DFT results

YSc₂In₂N₅ (R3m, #160) ((0001)-plane biaxial strain: -3%) was studied in WC, where its mean electron mass equals 0.49 m_e. Within GGA-PBEsol, YScInN₃ (P3m1, #156) (-2% [0001] uniaxial strain) is found to have a mean electron mass of 0.47 m_e. MgZn₂S₃ (P3m1, #156) was studied in GGA-PBEsol, where its mean electron mass equals 0.19 m_e. Within GGA-PBEsol, InGaO3 (C2/m) is found to have a mean electron mass of 0.18 m_e. Within PBE+D3(BJ), SiSe₂ (Ibam, #72) is found to have a mean electron mass of 0.57 m_e. Within GGA-PBEsol, ZnSiS3 (Cc) (+3% uniaxial strain along [001]) is found to have a mean electron mass of 0.63 m_e. HfSiC2 (P63mc) was studied in rVV10, where its mean electron mass equals 0.34 m_e. BaSrZr2O6 (Amm2) was studied in PBE+U, where its mean electron mass equals 0.55 m_e.